Simulation summary

Compound  Symmetry  Functional  Remark  Shear sound speed (polycrystalline) [km/s]  ΘD (elastic) [K]
CdAlGaSe2Te2  C2  PBEsol  -  1.886  204.6
Ga2BAlN3As  Pm  HSE06  -  4.567  662.2
Hf4Pt4ZnHg3  P-1  MACE-MPA-0 (machine-learned potential)  doubtful: it relaxed to a cell whose proportions differ from the given one's by over 8%  1.419  179.1
CsAcSeS  P2/m  PBEsol  -  1.835  184.7